Formula, Symmetry, Theory, Compression modulus [GPa]
C3H11N6O3PS2, "P-1, no. 2", r2SCAN+rVV10, 18